First-principles data

| Formula | Symmetry | Method | Interband ε<sub>2</sub> averaged over 800–2500 nm |
|---|---|---|---|
| ZrNbGa6 | P4/mmm | DFT-r2SCAN | 22 |
| HfNiCu | Cmmm | DFT-r2SCAN | 14 |
| Cu1 Pd1 Rh1 | P4/nmm, tetragonal | DFT-r2SCAN | 79 |
| Ba1 Cd2 Ge2 Li2 | R-3m, rhombohedral | DFT-r2SCAN | 11 |
| Mg3 Zn2 | P4<sub>2</sub>/mnm, tetragonal | DFT-r2SCAN | 68 |
| In3 La1 Mg1 Ru1 | Pmma, orthorhombic | DFT-r2SCAN | 23 |
| Fe1 Mg2 Rh4 Sn1 | P4/mmm, tetragonal | DFT-r2SCAN | 27 |
| Pd1 Sc2 Si3 | Fmmm, orthorhombic | DFT-r2SCAN | 22 |
| Cr1 Ni9 Zr2 | P4/mmm, tetragonal | DFT-r2SCAN | 32 |
| Mg2Ir3Sn2 | R-3m | DFT-r2SCAN | 23 |
| As3 Ge1 La2 Pd4 | P-4m2, tetragonal | DFT-r2SCAN | 30 |
| As1 Ga1 Ru2 | P4/mmm, tetragonal | DFT-r2SCAN | 11 |